Calculated properties

HoSH (space group P-6m2, hexagonal) / PBEsol / enthalpy of formation: -1.53 eV per atom
HfZr2Se6 (space group P-31c, trigonal), -1% (0001) biaxial strain / HSE06+D3(BJ) / computed lowest direct bandgap: 1.656 eV